Computed values

the reaction WH2Cp2* → WH2(Cp)* + (Cp)* on W(110) was studied in harmonic transition-state theory on r2SCAN+rVV10//rev-vdW-DF2 (remark: the same calculation in rev-vdW-DF2 missed its lab check on barriers; an adsorbate's ring lies on the surface, and has nearly left its metal; the barrier may be too low, as DFT didn't follow the whole path; the barrier may be far too high, as the path may not begin at the reactant's lowest pose; it probably has a faster way to split), where its log10 kf(200 °C) in s⁻¹ equals 8.6, its log10 kf(300 °C) in s⁻¹ equals 9.4 and its log10 kf(400 °C) in s⁻¹ equals 9.9.
The Ga_Zr–V_O pair in monoclinic ZrO₂ (charge +2, spin 1/2, on the O site with 3 Zr at a mean 2.09 Å, about C1 symmetry, nucleus: Zr with 7 O at 2.04 to 2.30 Å, 4.47 Å from the atom with the most spin) was studied in HSE06, where its ⁹¹Zr quadrupole coupling constant CQ equals -25.1 MHz, its EFG asymmetry parameter η equals 0.38 and its Voronoi atomic spin population ρ equals 0.001 electrons.
The reaction N-H* + ZrCp(NMe2)3 → N-Zr(C5H5)(NMe2)2* + HNMe2 (first ligand exchange) on NH₂-terminated α-cristobalite SiO₂(101) (4.9 groups per nm²) (periodic cell with a 1.63 nm² cross section) was studied in transition-state theory on rev-vdW-DF2//r2SCAN+rVV10 (remark: r2SCAN+rVV10 missed its lab check on barriers; the surface is metastable, as it has a lower form), where its log10 of the rate constant (s⁻¹) for reaction from the adsorbed state at 100 °C equals 7.3, its log10 of the rate constant (s⁻¹) for reaction from the adsorbed state at 200 °C equals 8.3, its log10 of the rate constant (s⁻¹) for reaction from the adsorbed state at 300 °C equals 9.0 and its log10 of the rate constant (s⁻¹) for reaction from the adsorbed state at 400 °C equals 9.5.
the polar Pca2₁ phase of Hf₀.₅Zr₀.₅O₂ doped with N on 3.12% of anion sites and compensated by vacancies on 1.56% of O sites ((001) film with εxx = εyy = 0% in the film plane, one Hf₁₆Zr₁₆O₆₁N₂ SQS supercell, homogeneous reversal via space group Pbcm, O atoms traversing the cation planes) was studied in PBEsol (remark: not checked against measurements), where its polarization reversal barrier equals 167.7 meV per formula unit, its reaction energy of polarization switching, E_final − E_initial, without dopant rearrangement equals 16.6 meV per formula unit and its Ps = ΔP/2 along the c axis equals 66.9 μC/cm2.
The band of the O-H stretch of hydrogen-bonded OH bonded to Ga and In (one mode per cell) at the reacting site before the step O-H* + O-AlMe2* → (O)2AlMe* + CH4 (earlier: AlMe3 monomer binds at O-H and loses Me as CH4) on amorphous InGaZnO4 with 6.9 OH per nm² (1.2 nm² cell) was studied in r2SCAN+rVV10 (remark: such values missed their lab check in r2SCAN+rVV10; one small patch, and a learned potential made the glass; noisy force constants; rough for a hydrogen-bonded group), where its anharmonic vibrational frequency in the Morse approximation equals 3203 cm-1.
Within HSE06 ΔSCF, a Ga atom (bonded to 3 N at 1.86 to 1.87 Å; 3.2 Å from the defect's centre; 1.4 Å into the GaN from the interface at the Ga face (0001) of GaN) at an O vacancy with added 2 H (charge +4; 1.7 Å into the amorphous Al2O3 from the interface at the Ga face (0001) of GaN) in a stack of Al2O3 on GaN(0001) (remark: atoms' shifts narrowly missed their lab check; one small model of the interface; the glass has partly ordered; includes a wider rearrangement of the stack; the passivant doesn't stay bonded at the defect) is found to have a Ga 2p CLS vs. the same atom with the defect absent of 2.05 eV.
the reaction Ir(MeCp)(chd)* → Ir(cyclo[C(CH2)CHCHCHCH])(chd)* + H* on Ir(100) (chd: 1,3-cyclohexadiene) was studied in harmonic transition-state theory on r2SCAN+rVV10//rev-vdW-DF2 (remark: the same calculation in rev-vdW-DF2 missed its lab check on barriers), where its base-10 logarithm of the reactive sticking coefficient at 300 °C equals 0.0.
a zero-bias junction of FE Hf₀.₅Zr₀.₅O₂(001) (Pca2_1) with Ta-terminated TaN(111) on both sides (8 cation planes thick, ordered alloy, rock-salt TaN strained to fit the film, abrupt single-domain model, polarization counted from cubic fluorite, with 1/2 O removed and 1/2 F added for each outermost cation at its top interface, polarized away from the top interface, at the interface that the polarization points away from) was studied in r2SCAN+rVV10 (remark: not checked against measurements), where its O(film)–Ta(electrode) contacts per unit interface area equals 10.1 per nm², its shortest O(film)–Ta(electrode) distance equals 2.08 Å, its average contact length d_avg from oxygen in the film to tantalum in the electrode equals 2.17 Å, its F(film)–Ta(electrode) contacts per unit interface area equals 6.3 per nm², its shortest F(film)–Ta(electrode) distance equals 2.09 Å and its average contact length d_avg from fluorine in the film to tantalum in the electrode equals 2.31 Å.
Within PBEsol on r2SCAN geometries, interstitial Al in Ni2Si [Pnma] (remark: not checked against measurements; it pushes an atom of Si off its site) is found to have a heat of solution of Al from bulk aluminum of 3.06 eV.
The Cd_Ga–Ge_Ga pair in hexagonal GaN (charge +1, spin 1/2, about C1 symmetry, nucleus: N with 3 Ga at 1.94 to 1.95 Å and 1 Cd at 2.27 Å, with the most spin) was studied in HSE06, where its local p-channel spin population (PAW-sphere projection) equals 0.382 electrons.
Within optB88-vdW//rev-vdW-DF2, SiHI₂ on tetragonal MoSi₂(112), Si-terminated, precovered with C₆H₆ (1.8 nm⁻²) (simulation cell of 1.65 nm² in the surface plane) (remark: the same calculation in rev-vdW-DF2 missed its lab check on clean surfaces; an adsorbed state may be short-lived; the clean surface's cell may differ in width) is found to have an adsorption energy relative to that on the clean surface (positive = destabilized) of 0.03 eV.
An In atom (bonded to 6 O; 2.82 Å from the defect) at interstitial H (charge -1; as a hydroxyl; nearest metals Zn at 2.5 Å, Zn at 2.8 Å, In at 2.8 Å, In at 2.8 Å and Zn at 2.8 Å) in amorphous In-Ga-Zn-O (In:Ga:Zn = 5:1:3) was studied in r²SCAN (remark: not checked against measurements; a learned potential made the glass; it may ionize in a larger cell; metals trap two of the electrons, and in HSE06 such forms are almost never as stable as charge +1; includes a lasting rearrangement of the glass; without the cell's charged background, about 0.2 eV higher per unit of positive charge; with the core hole its sign may differ), where its In 1s XPS binding energy shift (initial-state approximation) referenced to the mean of all In sites in the defect-free film equals -0.07 eV and its In 1s BE shift (initial state only, same atom, defective minus pristine) equals 0.35 eV.
Within r²SCAN, (100) cleavage through a layer of substitutional Be on Cu sites in Cu [Fm3̄m] (1 Be per 4 primitive in-plane unit cells (planar density 3.92 × 10¹⁴ cm⁻²), electrically neutral cell, cleaved between layers initially 1.79 Å apart, Be on the relaxed fracture surface) is found to have a Bader charge on Be of 1.19 e, a closest Be-Cu contact of 2.308 Å and a vertical position of Be with respect to the outermost host atom (positive outward) of -0.25 Å.
Within r2SCAN on r2SCAN+rVV10 geometries, the reaction Si-CH3 + CH3OH → Si-OCH3 + CH4 of one molecule with one Si-CH3 bond in hydrogenated amorphous silicon-carbon alloy (a-SiC:H) with 42 at.% H (model composition Si₄₀C₄₄H₆₀) (at a representative 1.88 Å Si–C bond, with the attacked Si coordinated by 4 C, and the leaving C by 3 H and 1 Si at 106°, 108° and 120° to that bond) (remark: barely checked against measurements; the glass is a bond-switching model; probably about 0.2 eV too low, to judge by coupled cluster on molecules) is found to have a TS energy (relative to the isolated molecule and bare glass) of 2.71 eV and a ΔE‡ relative to the molecule's lowest minimum beside the bond of 1.94 eV.
an O vacancy in the near-interface region of amorphous HfO₂ on a single WS₂ layer (1.6 Å into the amorphous HfO2 from interface 2, total charge +1, reaction: H in the O vacancy → the vacancy + H on a nearby anion) was studied in HSE06+D3(BJ) + transition-state theory with a kT/h prefactor (remark: one path at one site in one model; may include a change elsewhere in the stack; not checked against measurements), where its log10(kf/s⁻¹) with zero-point energy correction at 125 °C equals -21.1 and its log10(kf/s⁻¹) with zero-point energy correction at 400 °C equals -7.0.
Within PW6B95-D3(BJ)//ωB97X-D3(BJ), the reactant complex of the gas-phase abstraction Sc(Me-amd)3 + CH3 → Sc(CH3NC(CH2)NCH3)(Me-amd)2 + CH4 (doublet; Me-amd: N,N'-dimethylacetamidinate) (remark: not checked against measurements) is found to have a relative enthalpy ΔH at 298 K (isolated reactants taken as zero) of -11.7 kJ mol⁻¹.